formula & system & method & remark & quadrupole coupling C_Q of ¹¹⁵In [MHz] & field-gradient asymmetry η \\
\hline
low-density a-InGaZnO4 (ρ = 5.53 g/cm³) & In atom (with a share of the trapped electrons; neighbours O at 2.12, 2.18, 2.25 and 2.41 Å; nearest metal In at 2.84 Å; 1.97 Å from the defect) at an O vacancy holding one H (charge -1; as H on metal; the missing O was bonded to 4 In; nearest metals In at 1.9 Å, In at 2.0 Å, In at 2.5 Å, In at 2.7 Å and Ga at 3.6 Å) & LAK on r2SCAN geometries & such values missed their lab check, which had only other elements; a learned potential made the glass; metals trap two of the electrons, and in HSE06 such forms are almost never as stable as charge +1; includes a lasting rearrangement of the glass & -273 & 0.84 \\